At the HSE level, the (11-20) surface of PbSnSe2 (R-3m) (film thickness 8.5 Å) (remark: doubtful: it includes the strain energy of another functional's geometry) shows a surface energy per unit area of 0.18 J/m2.
At the PET-OMat-S (machine-learned potential) level, the (100) surface of TaMo2Si6 (C2/m) (film thickness 11.8 Å) shows a surface energy per unit area of 2.38 J/m2.
According to r2SCAN+SOC, the (0001) surface of ScPt2Zn2Ga2 (R-3m) (film thickness 20.7 Å) (remark: doubtful: it includes the strain energy of another functional's geometry) has a surface energy per unit area of 1.32 J/m2.
According to WC, the (100) surface of MgLaPd2Al (P4/nmm) (film thickness 12.8 Å) (remark: doubtful: it includes the strain energy of another functional's geometry) has a surface energy per unit area of 1.20 J/m2.